crystal  symmetry  method  result
CdIn2SiAs4  I-42m  HSE  calculated min. direct gap 0.98 eV; calculated E_g (with SOC) 0.90 eV
FrBrF2  R-3m  r²SCAN  calculated min. direct gap 3.79 eV; calculated E_g (with SOC) 3.54 eV; calculated minimum vertical band gap in the presence of SOC 3.65 eV
CsCuAm2S4  Cmcm  HSE  calculated min. direct gap 0.64 eV
BaMoON2  C2221  HSE  calculated min. direct gap 1.86 eV; calculated E_g (with SOC) 1.85 eV
Pu2Hf2O5S2  I4/mmm  HSE  calculated min. direct gap 1.00 eV
K3Ca2NpO6  C2/m  HSE  calculated min. direct gap 3.22 eV
tugtupite (Na4BeAlSi4O12Cl)  -  HSE  calculated min. direct gap 6.54 eV; calculated E_g (with SOC) 6.44 eV
Cs3Ta2AsS11  P21/c  HSE  calculated min. direct gap 2.77 eV; calculated E_g (with SOC) 2.75 eV; calculated minimum vertical band gap in the presence of SOC 2.76 eV